{"formula": "C4H12BrN", "sg": "P4/nmm", "xc": "HSE06 hybrid DFT", "calculated band gap [eV]": 6.13}
{"formula": "C14H22O4", "sg": "P-1, no. 2", "xc": "r²SCAN+rVV10", "average Bader volume of C [Å³]": 8.8, "average Bader volume of H [Å³]": 6.6, "average Bader volume of O [Å³]": 15.0}
{"formula": "AsLa6Sb3Se2", "sg": "C2/m, no. 12", "xc": "r²SCAN+rVV10", "plasma energy ħω_p [eV]": 3.31, "root mean square (RMS) electron velocity on the Fermi surface [×10⁵ m/s]": 6.16, "ρλ [×10⁻¹⁶ Ω m²]": 28.7, "minimum unscreened plasma frequency [eV]": 3.24, "Drude plasma energy (maximum over directions) [eV]": 3.38, "electrical resistivity times electron mean free path (ρ·λ) for transport along the best axis [×10⁻¹⁶ Ω m²]": 28.4}
{"formula": "Mg4Rh2GeSi", "sg": "P-6m2", "xc": "r2SCAN meta-GGA", "ε2^inter(0.5 eV)": 4.6, "ε2^inter(0.75 eV)": 22, "ε2^inter(1 eV)": 19, "ε2^inter(1.25 eV)": 17, "ε2^inter(1.5 eV)": 13, "ε2^inter(2 eV)": 15}
{"formula": "Sc6PdGa2", "sg": "Immm", "xc": "r2SCAN meta-GGA", "Sc 3d projected DOS at the Fermi level (states/eV per Sc atom)": 0.59, "Pd 4d projected DOS at the Fermi level (states/eV per Pd atom)": 0.079, "Ga 4s projected DOS at the Fermi level (states/eV per Ga atom)": 0.013, "Ga 4p projected DOS at the Fermi level (states/eV per Ga atom)": 0.49}
{"formula": "AuBaSnZn2", "sg": "I4mm, no. 107", "xc": "r2SCAN meta-GGA", "CIELAB lightness L*": 80, "colour parameter a*": -1, "b* value": 2, "chroma in the CIE L*a*b* colour space": 3}
{"formula": "GaIn2Pd8", "sg": "Immm, no. 71", "xc": "r2SCAN meta-GGA", "Vzz(In) [×10²¹ V/m²]": -3.52, "(Vxx − Vyy)/Vzz at the In site": 0.10, "In quadrupolar coupling constant CQ (absolute value) [MHz]": 65.7, "highest nuclear quadrupole resonance frequency of indium [MHz]": 10.9, "Vzz(Ga) [×10²¹ V/m²]": 5.76, "(Vxx − Vyy)/Vzz at the Ga site": 0.38}
{"formula": "Fe5Hf4V", "sg": "P4/mmm, no. 123", "xc": "r2SCAN meta-GGA", "Hf 5d projected DOS at the Fermi level (states/eV per Hf atom)": 0.24, "V 3d projected DOS at the Fermi level (states/eV per V atom)": 0.43, "Fe 3d projected DOS at the Fermi level (states/eV per Fe atom)": 0.54}